First-principles data

Formula, Symmetry, Theory, N(E_F) [per eV per atom]
Hf5Ga3, P6_3/mcm, r2SCAN, 0.67
Ti5TaAl2, Pbam, r2SCAN, 0.76
Ba5In5O12, P-1, r2SCAN, 0.077
Sc3Rh2Ir, P-3m1, r2SCAN, 0.29